At the HSE06 level, a Zr dopant on a Ho site in CdHoCsTe3 [Cmcm] (remark: 4f levels left out) shows a (+/0) CTL above the VBM of 1.14 eV, a (+/0) CTL below the CBM of 1.06 eV, a (0/-) CTL above the VBM of 2.01 eV and a (0/-) CTL below the CBM of 0.19 eV.
At the HSE06 level, a Nd dopant on an Ag site in Mo10Ag6O33 [P-1] (site multiplicity 2, Wyckoff letter i, coordinates 0.16, 0.48, 0.21) (remark: further charges may be stable; 4f levels left out) shows a (2+/+) CTL above the VBM of 2.29 eV and a (2+/+) CTL below the CBM of 0.83 eV.
At the DD-RSH-CAM level, an Au interstitial in GaAuS2 [Cc] shows a (+/-) CTL above the VBM of 1.94 eV, a (+/-) CTL below the CBM of 0.66 eV, a (-/3-) CTL above the VBM of 2.56 eV and a (-/3-) CTL below the CBM of 0.04 eV.
At the DD-RSH-CAM level, a F vacancy in potassium calcium trifluoride (KCaF3) [Pnma] (4c site (0.47, 0.25, 0.58)) shows a (+/0) CTL above the VBM of 10.13 eV, a (+/0) CTL below the CBM of 3.19 eV, a (0/-) CTL above the VBM of 11.65 eV and a (0/-) CTL below the CBM of 1.67 eV.
At the r2SCAN+rVV10 with HSE06 band edges level, a N dopant on an O site in WO8P2 [C2/m] (site multiplicity 4, Wyckoff letter i, coordinates 0.37, 0, 0.19) shows a (+/0) CTL above the VBM of 0.79 eV, a (+/0) CTL below the CBM of 2.80 eV, a (0/-) CTL above the VBM of 1.70 eV and a (0/-) CTL below the CBM of 1.89 eV.
At the r2SCAN with HSE06 band edges level, a P dopant on a S site in scandium sesquisulfide (Sc2S3) [C2/m] (8j site at (0.25, 0.34, 0.76)) shows a (0/-) CTL above the VBM of 0.74 eV and a (0/-) CTL below the CBM of 1.17 eV.
According to HSE06, a Mo vacancy in magnesium tellurite molybdate (MgMoTeO6) [P21212] has a (2-/6-) CTL above the VBM of 2.82 eV and a (2-/6-) CTL below the CBM of 1.37 eV.
According to PBE0, the Nb-La pair (Nb_Hf–La_Hf) in m-hafnium dioxide has a (2+/+) CTL above the VBM of 0.60 eV, a (+/0) CTL above the VBM of 0.98 eV, a (0/-) CTL above the VBM of 4.38 eV and a (-/2-) CTL above the VBM of 5.15 eV.